When substitutional Co on the B site (Co_B) in c-boron nitride (charge 0, spin 1, about Cs symmetry, nucleus: N with 3 B at 1.51 to 1.55 Å and 1 Co at 1.78 Å, 1.78 Å from the atom with the most spin, mean of 2 alike) is calculated with HSE06, the principal ¹⁴N hyperfine value (smallest in size) is -0.28 MHz, the principal ¹⁴N hyperfine value (middle in size) is 1.90 MHz, the principal ¹⁴N hyperfine value (largest in size) is 7.16 MHz and the core-polarization part of the isotropic ¹⁴N hyperfine coupling is -1.59 MHz.